DFT results

amorphous SiO2 film surface with an areal OH density of 4.1/nm², Mo(CO)6 adsorbed on a full inhibitor layer of acetic acid (bound by AcOH + OH* → C2H3O2* + H2O; 3.4 per nm²), less one molecule per cell,, 1.45 nm² supercell | r²SCAN+rVV10 (remark: not checked against measurements; one patch of a glass that a learned potential made; the slab has a lower form) | molecular adsorption energy (negative if bound): -0.65 eV